Q: What does vdW-DF3-opt1 give for a thin film exposing the (010) face of La2AgSi (film thickness ~9 Å, plane indexed on the ordered lattice, Li replacing the outermost Ag atoms)?
A: The DOS within ~0.2 eV of E_F is 0.952 states/eV per atom.

Q: What does HSE give for BaTi4S8 (space group R-3m)?
A: The K_0 is 45 GPa.

Task: estimate the AM05 result for a neutral Pd vacancy in CoPdSi4 (space group R-3m) (24-atom cell).
Answer: DOS within ~0.4 eV of E_F 0.297 states/eV per atom

Q: What does HSE give for a neutral missing Ga atom in BaGaGeH (space group P3m1) (36-atom supercell)?
A: The theoretical largest energy gap near the Fermi level is 0.321 eV and the theoretical gap between the highest occupied and lowest unoccupied levels is 0.000 eV.